Simulation summary

According to DFT (r2SCAN), interstitial He (He$_\text{i}$) diffusion in iridium (Ir) [Fm$\bar{3}$m] (rate-limiting transition state for 3D diffusion, He adjacent to 2 Ir) has a shortest He-Ir distance of 1.68 Å, a distance of He from the nearest ideal Ir site of 1.36 Å and a length of He's hop of 1.30 Å.